compound	space group	system	method	result
Mg2NiSi	P63/mmc	(10-10) surface, 10.6 Å film	r²SCAN	mean distance to the nearest neighbour 2.472 Å; distance between the film's outermost nuclei 9.332 Å; shortest distance between two atoms 2.199 Å
(110)-oriented SrAuAs surface	I4<sub>1</sub>md	thickness t = 4.6 Å	r²SCAN	mean distance to the nearest neighbour 2.709 Å; distance between the film's outermost nuclei 3.551 Å; shortest distance between two atoms 2.472 Å
(010)-oriented double perovskite Sr<sub>2</sub>LuBiO<sub>6</sub> surface	-	thickness t = 8.9 Å	HSE	mean distance to the nearest neighbour 2.128 Å; distance between the film's outermost nuclei 7.876 Å; shortest distance between two atoms 1.985 Å
BaSrAu<sub>4</sub>	-	thin film exposing the (100) face, film thickness ca. 7 Å, Miller–Bravais indices {11-20} in the hexagonal parent, Ag substitution at the outermost Au positions	GGA-PBEsol	mean distance to the nearest neighbour 2.921 Å; height between the outermost atoms 4.823 Å; distance from a replaced site to the nearest atom of the rest of the film 2.799 Å
Zr<sub>2</sub>TaSe<sub>6</sub>	C2/m	two-dimensional (2D) nanosheet, thickness of 2 layers	r2SCAN+D3(BJ)	mean distance to the nearest neighbour 2.633 Å; height between the outermost atoms 9.605 Å; mean spacing of the layers 6.355 Å
ZrNbMn2	P4/mmm	(110) surface, 4.3 Å film	GGA-PBEsol	mean distance to the nearest neighbour 2.465 Å; distance between the film's outermost nuclei 2.498 Å; shortest distance between two atoms 2.412 Å
NbFeGe	Pnma	(010) surface, 9.5 Å film	r²SCAN	mean distance to the nearest neighbour 2.474 Å; distance between the film's outermost nuclei 8.317 Å; shortest distance between two atoms 2.306 Å
(001)-oriented Mg<sub>5</sub>YAg<sub>6</sub> surface	P2/m	thickness t = 7.1 Å	r²SCAN	mean distance to the nearest neighbour 2.876 Å; distance between the film's outermost nuclei 4.797 Å; shortest distance between two atoms 2.802 Å